Computed values

Crystal; Symmetry; System; Method; Remark; VBM depth below vacuum [eV]
CeTi2O6; P-31m; (11-20) surface, 7.6 Å film; r2SCAN+rVV10; -; 7.13
ordered GaSe0.5S0.5; -; neutral S-on-Ga antisite (next to 1 Ga, 2 S and 1 Se) in a sheet, cell size N_atoms = 32; HISS; doubtful; 6.62
cubic Cs2NaTiF6; Fm-3m; (1 1 0) slab, slab thickness = 9.3 Å; r2SCAN; -; 2.64
SnSSe; C2/m; sheet, 2 layers; mTASK; -; 6.51